Simulation summary

Compound, Space group, Method, Result
Y3TcRu2, P-3m1, "r²SCAN, for the best-conducting or the mean polarisation", energy of the lowest plasmon for the best-conducting or the mean polarisation 11.62 eV
rhombohedral YInTe2, R-3m, r²SCAN+rVV10, net moment 0.00 μB per atom